r²SCAN predicts that Ga substituting for Rh at the unstable stacking fault for 1/6[11-2] slip on (111) in Rh (Fm-3m) (remark: not checked against measurements) has a ΔE<sub>seg</sub> (site adjacent to the fault plane, nearest position, negative = segregation favored) of -0.102 eV and a Δγ per 1% of sites (dilute random solution estimate) of -6.5 mJ/m².
PBEsol on rescaled r2SCAN geometries (VASP) predicts that the P vacancy at the coherent twin boundary on (111) in InP (F-43m) (a rotation twin, charge +1) (remark: not checked against measurements; uncertain by about 0.005 eV from the potential step across the fault) has a dopant segregation energy at the site closest to the fault plane, taken from the side of the polar fault with the lower dopant energy, negative values meaning segregation is favored of -0.027 eV.
PBEsol on r2SCAN geometries gives Ga substituting for W at the unstable stacking fault for 1/2[1-11] slip on (110) in W (Im-3m) (remark: not checked against measurements) a ΔE<sub>seg</sub> (site adjacent to the fault plane, nearest position, negative = segregation favored) of -0.749 eV.
PBEsol on r2SCAN geometries predicts that substitutional As solute on the N site at the (0001) growth fault (I1) in Ga1 N1 (P6<sub>3</sub>mc) (net charge 0 e) (remark: not checked against measurements) has a ΔE<sub>seg</sub> (site adjacent to the fault plane, nearest position, negative = segregation favored) of -0.048 eV.
PBEsol on r2SCAN geometries gives S_C at the (111) extrinsic stacking fault in C1 Si1 (F-43m) (net charge 0 e) (remark: not checked against measurements; the charge may not stay on the guest) a ΔE<sub>seg</sub> (site adjacent to the fault plane, nearest position, negative = segregation favored) of 0.749 eV and a segregation energy at the lowest-energy site near the fault (negative = bound) of 0.504 eV.
PBEsol on r2SCAN geometries gives Nb on Ti's site at the I2 stacking fault on (0001) in Ti (P63/mmc) (remark: not checked against measurements) a ΔE<sub>seg</sub> (site adjacent to the fault plane, nearest position, negative = segregation favored) of -0.191 eV.
RPBE on rescaled rev-vdW-DF2 geometries gives W in place of one Sc atom 2.6 Å below the Sc-terminated ScSi(010) surface (axes c < a < b) (remark: the same calculation in rev-vdW-DF2 missed its lab check on pure metals; run without spin, though it may be magnetic; reference state: run without spin, though it may be magnetic) an energy of the impurity at this site relative to the same kind of site 4.8 Å deep (negative means more stable here) of 0.18 eV.
r2SCAN+rVV10 on rescaled rev-vdW-DF2 geometries predicts that one Sn atom replacing one Si atom 2.7 Å under the Si-terminated (011) face of IrSi (indexed with b < a < c) (remark: the same calculation in rev-vdW-DF2 missed its lab check on pure metals; reference state: a whole plane shifted sideways, so it may depend on the slab's size) has an energy of the impurity at this site relative to the same kind of site 4.5 Å deep (negative means more stable here) of -0.08 eV.
r²SCAN gives Pd on Cu's site at the extrinsic stacking fault on (111) in Cu (Fm-3m) (remark: not checked against measurements) a ΔE<sub>seg</sub> (site adjacent to the fault plane, nearest position, negative = segregation favored) of 0.008 eV and a segregation energy at the lowest-energy site near the fault (negative = bound) of 0.003 eV.
PBEsol on r2SCAN geometries predicts that Cu interstitial at the (111) intrinsic stacking fault in Cd1 Te1 (F-43m) (net charge +1 e) (remark: not checked against measurements) has a minimum segregation energy over sites in the planar fault, for the side of the polar fault on which the defect has the lower energy, negative if bound to the fault of -0.051 eV.
PBEsol on r2SCAN geometries predicts that an interstitial Li atom at the (10-10) inversion domain boundary (IDB* structure) in Al1 N1 (P6<sub>3</sub>mc) (net charge +1 e) (remark: not checked against measurements) has a segregation energy at the lowest-energy site in the fault (negative = bound) of -0.457 eV.
RPBE on r2SCAN geometries gives Fe_Al at the (110) APB in Al1 Ru1 (Pm-3m) (displacement vector 1/2[1-11], after lateral displacement from the ideal structure) (remark: not checked against measurements) a ΔE<sub>seg</sub> (site adjacent to the fault plane, nearest position, negative = segregation favored) of 0.010 eV.
r2SCAN (VASP) predicts that Ge_Al at the (111) APB in Al3 Sc1 (Pm-3m) (one half-crystal displaced by 1/2[1-10] relative to the other) (remark: not checked against measurements) has a ΔE<sub>seg</sub> (site adjacent to the fault plane, nearest position, negative = segregation favored) of -0.191 eV and a change in the fault energy per 1% of sites (of the Al sites, estimated for a dilute random solution) of -8.2 mJ/m².
r²SCAN predicts that Se_Ir at the ISF on the (111) plane in Ir (Fm-3m) (remark: not checked against measurements; a lower structure may be missing) has a ΔE<sub>seg</sub> (site adjacent to the fault plane, nearest position, negative = segregation favored) of -0.431 eV.
PBEsol on r2SCAN geometries predicts that an interstitial hydrogen atom at a (110)-oriented antiphase boundary in Al1 As1 (F-43m) (translated along the interface relative to the ideal geometry, total charge +1) (remark: not checked against measurements) has a segregation energy at the lowest-energy site in the fault (negative = bound) of -1.309 eV.
r2SCAN+rVV10 on rescaled rev-vdW-DF2 geometries predicts that one Mg atom filling a single Co vacancy 0.9 Å beneath the Co/Si-terminated (100) facet of CoSi (Mg shifts off the site during geometry optimization) (remark: the same calculation in rev-vdW-DF2 missed its lab check on pure metals; the slab may have a lower magnetic state) has an energy of the impurity at this site relative to the same kind of site 4.3 Å deep (negative means more stable here) of -1.85 eV.